crystal, space group, method, span between the two doping limits [eV]
Ag2BeSiTe4, I-4, "derived from HSE06, and from the study of doping limits (r2SCAN, against HSE06's band edges)", 0.86
α-Ca₃N₂, -, "derived from HSE06, and from the study of doping limits (r2SCAN, against HSE06's band edges)", 2.53
Ga₂Sr₃N₄, "Pnna, no. 52", "derived from HSE06, and from the study of doping limits (r2SCAN, against HSE06's band edges)", 1.79
KMgAs, P4/nmm, "derived from HSE06, and from the study of doping limits (r2SCAN, against HSE06's band edges)", 2.87
NaInTe2, I4/mcm, "derived from HSE06, and from the study of doping limits (r2SCAN+rVV10, against HSE06's band edges)", 1.29
CdZn3Se4, P-43m, "derived from HSE06, and from the study of doping limits (r2SCAN+rVV10, against HSE06's band edges)", 2.75
ordered Cd₀.₇₅Zn₀.₂₅Te, "P4̄3m, no. 215", "derived from HSE06, and from the study of doping limits (r2SCAN+rVV10, against HSE06's band edges)", 2.15
KGe₃As₃, "Pnma, no. 62", "derived from HSE06, and from the study of doping limits (r2SCAN, against HSE06's band edges)", 0.57
zinc-blende Ge₀.₅Si₀.₅, -, "derived from HSE06, and from the study of doping limits (r2SCAN, against HSE06's band edges)", 3.26
Hg₂CuBSe₄, "I4̄, no. 82", "derived from HSE06, and from the study of doping limits (r2SCAN, against HSE06's band edges)", 0.49
SnS₂, "Fd3̄m, no. 227", "derived from HSE06, and from the study of doping limits (r2SCAN, against HSE06's band edges)", 2.26
BeCu₂GeTe₄, "I4̄, no. 82", "derived from HSE06, and from the study of doping limits (r2SCAN+rVV10, against HSE06's band edges)", 0.63
Ga₂Ru, "Fddd, no. 70", "derived from HSE06, and from the study of doping limits (r2SCAN, against HSE06's band edges)", 1.54
Ag2Zn(CO3)2, R-3, "derived from HSE06, and from the study of doping limits (r2SCAN, against HSE06's band edges)", 1.43
MgZnS2, P-4m2, "derived from HSE06, and from the study of doping limits (r2SCAN, against HSE06's band edges)", 3.61
GaSmTe₂, "R3̄m, no. 166", "derived from HSE06, and from the study of doping limits (r2SCAN+rVV10, against HSE06's band edges)", -0.22